## Al3InP2Sb2 (Fmm2)
LDA results
electron effective mass m*: 0.16 m_e

## SnGeTe<sub>2</sub> (Cm), (010) surface, 6.5 Å thin film
HSE06 results
IP: 4.7 eV

## B2 CoFe, (110) surface, 10.0 Å thin film
PBE results
average nearest-neighbour interatomic distance: 2.424 Å
distance between the top and bottom atomic planes of the slab: 8.088 Å
shortest interatomic distance: 2.362 Å

## MoTe<sub>2</sub>, two-dimensional crystal
LDA results
CBM depth below vacuum: 3.9 eV